DFT results

compound & case & method & remark & energy change on moving the solute from its most stable bulk Mo site to the most stable segregation site (negative if bound) [eV] \\
\hline
Ni at the Σ3 (110) twist grain boundary in bcc Mo & 1.19 solute atoms per nm² & r2SCAN & this method missed its lab check & -0.40 \\